DFT results

G₀W₀@r2SCAN predicts that Ni2Ge [Pnma] has a hot-electron lifetime at 2 eV (G0W0) of 7.0 fs, an electron IMFP at 2 eV (G0W0) of 4.1 nm, an electron IMFP at 5 eV (G0W0) of 1.8 nm, a G0W0 quasiparticle lifetime of holes 2 eV below the Fermi level of 3.8 fs and an inelastic mean free path (IMFP) of 2 eV holes from G₀W₀ of 0.3 nm.